r²SCAN run on NbMo2Si6 [C222], +2% biaxial strain in the (001) plane finished: cell parameter a = 4.777 Å, cell parameter along the b axis = 8.215 Å, c-axis length = 6.480 Å, density = 5.921 g cm⁻³, mean NN distance = 2.542 Å, minimum first-shell distance around Nb = 2.588 Å
PBEsol run on PdAs2 [Pnnm] finished: enthalpy of formation = -0.3 eV atom⁻¹
r²SCAN run on AlB4N5 [I-4], at 2 gigapascals finished: V/N = 7 Å³ per atom
DD-r2SCANH run on NaAg3TiS4 [P-43m] finished: computed min. direct gap = 3.333 eV
r²SCAN run on ordered K0.5Na0.5CuSe [P-3m1] finished: computed min. direct gap = 0.550 eV
r²SCAN run on Ra2SO [Imm2] finished: enthalpy of formation = -2.3 eV atom⁻¹
HSE06+D3 run on ordered AlSeCl0.5Br0.5 [Cm], at the lattice parameters of Al2Te2ClBr finished: lowest zone-centre optic mode frequency (negative when imaginary) = 34.26 cm^-1
r²SCAN run on CoGeN2 [P6_3/mmc] (remark: without LO-TO splitting) finished: highest-frequency Γ mode without LO–TO splitting = 731 cm^-1
PBEsol on HSE06 bands + SOC run on HfTiS4 [P-3m1], +2.4% biaxial strain in the (0001) plane finished: μ_h (300 K, directional average) = 28.65 cm2/V·s, hole mobility μ_⊥ at 300 K (perpendicular to the strain plane) = 59.02 cm2/V·s
DD-RSH-CAM run on rock-salt CaO [Fm-3m], +4.5% shear strain between [110] and [001] finished: computed min. direct gap = 7.323 eV [experiment: unstrained CaO (NaCl structure, Fm-3m): smallest direct gap 6.88 eV (2 K, at X)]
PBEsol run on Na4AuBr2Cl [P2/m] finished: computed energy band gap = 2.4 eV
vdW-DF-C09 run on La2CaAl [P4mm] finished: average v_F = 2.789 10⁵ m/s